First-principles data

With r²SCAN, we obtain for substitutional Sn on the In site next to substitutional N on the O site in bixbyite indium oxide (charge 0, on the In site with 6 O at 2.18 Å, atom: In with 1 N at 2.12 Å and 5 O at 2.17 to 2.27 Å, 2.1 Å from the defect) a Bader charge of In (ground state) of 1.87 e and a change in the Bader charge of In (from the perfect crystal) of -0.06 e.

Calculations on a N interstitial defect in IGZO (space group #10) (Ga and Zn ordered in rows, charge +3, atom: In with 6 O at 2.09 to 2.37 Å and 1 N at 2.33 Å, 2.3 Å from the defect) with r²SCAN yield a Bader charge of In (ground state) of 1.96 e and a change in the Bader charge of In (from the perfect crystal) of 0.02 e.

With r²SCAN, we obtain for an In monovacancy in zinc-blende indium phosphide (space group #216) (charge -3, atom: In with 4 P at 2.52 to 2.60 Å, 4.0 Å from the defect) a Bader charge of In (ground state) of 0.79 e and a change in the Bader charge of In (from the perfect crystal) of -0.03 e.